Simulation summary

According to Ziman's formula (on r²SCAN's electron-phonon coupling, with PBEsol's spin-orbit correction), tetragonal BaHg2Sn2 [P4/nmm] (spin-orbit: if heavy) has a rise of the phonon-limited resistivity with temperature at 300 K in r2SCAN, with any correction for spin-orbit coupling of 0.337 % per K.
According to Ziman's formula (on r²SCAN's electron-phonon coupling, with PBEsol's spin-orbit correction), HfZrC [C2/m] has a rise of the phonon-limited resistivity with temperature at 300 K in r2SCAN, with any correction for spin-orbit coupling of 0.400 % per K.